Calculated properties

Q: What does EAM (force field) give for hcp Ag (P6$_{3}$/mmc, #194) (sheared by +0.75% between the [11$\bar{2}$0] and [0001] axes) (remark: without LO-TO splitting)?
A: The top zone-centre optical mode is 172 cm⁻¹.

Task: estimate the GFN1-xTB (tight binding) result for AgCu2Br4 (I-4) (remark: without LO-TO splitting).
Answer: top zone-centre optical mode 201 cm⁻¹

Q: What does rSCAN give for Au3Ge (Pm-3m) (remark: doubtful)?
A: The average electron speed at the Fermi level is 9.845 10⁵ m/s.

Q: What does DFT-r2SCAN give for Au$_{4}$GaIn$_{2}$Sr$_{2}$Zn (C222, #21)?
A: The ΔE$_{f}$ is -0.59 eV atom⁻¹.

Task: estimate the DFT-r2SCAN result for GdPd2In (Fm-3m).
Answer: net magnetization 1.83 μB per atom

Q: What does DFT-HSE06 give for HfO$_{4}$Zn$_{2}$ (Pbam, #55)?
A: The theoretical band gap is 4.39 eV.

Q: What does DFT-r2SCAN give for AsMo$_{3}$P$_{2}$ (R32, #155)?
A: The volume per atom is 15.0 Å³ per atom.

Q: What does PET-OMat-S (machine-learned potential) give for Ga$_{3}$N$_{5}$Sc$_{2}$ (Imm2, #44)?
A: The G$_{H}$ is 64.43 GPa, the E$_{Hill}$ is 168.8 GPa, the ν (Hill average) is 0.310, the longitudinal sound velocity v$_{l}$ (polycrystalline) is 7.019 km s⁻¹, the polycrystalline transverse sound velocity is 3.682 km s⁻¹ and the Debye temperature derived from elastic moduli is 522.8 K.